DFT results

Calculations on Ra3CoO5 (space group I4/mcm) with r2SCAN+U yield an n-type DOS effective mass of 3.8 mₑ, a 300 K effective density of conduction-band states NC of 1.9e+20 cm^-3, a separation between the lowest conduction band and the next one of the same spin of 0.04 eV, a hole effective mass of 1.3 mₑ, a hole DOS effective mass of 6.7 mₑ and a Nv at 300 K of 4.3e+20 cm^-3.
Calculations on K2AlH4F (space group P4/mmm) with r2SCAN shifted to the HSE06 gap yield a n(0) of 1.56, an optical permittivity ε_opt of 2.42, a real refractive index (589 nm) of 1.58, a Δn (long-wavelength limit) of 0.065, a birefringence (λ = 589 nm) of 0.077 and a constringence of 30.
Calculations on Ac3FeGa2O9 (space group P-3m1) with HSE06 yield a maximum absolute site-projected moment within Fe spheres of 4.01 μ_B.
With r2SCAN, we obtain for Sr5Cu2Ga (space group I4/mcm) a Ga local moment of -0.07 μ_B.